Calculated properties

Ba4PbSeI2 (P2/m); r2SCAN; minimum first-shell coordination distance d_min of Pb 3.355 Å; longest center-to-vertex distance in the Pb coordination polyhedron 3.403 Å
Pb7SnS6Se2 (P2/m); HSE06; minimum first-shell coordination distance d_min of Pb 2.957 Å; longest center-to-vertex distance in the Pb coordination polyhedron 3.043 Å